First-principles data

rev-vdW-DF2//r²SCAN+rVV10 predicts that a neutral Zn atom on In's site in InAs (111)B (clean, 2x2 reconstruction) (1.92 nm² surface cell) (remark: r2SCAN+rVV10 missed its lab check) has a ΔE_seg from layer 6 to layer 2, negative when the atom prefers layer 2 of 0.09 eV and a fourth-layer segregation energy, referenced to the sixth layer, negative if favourable of 0.05 eV.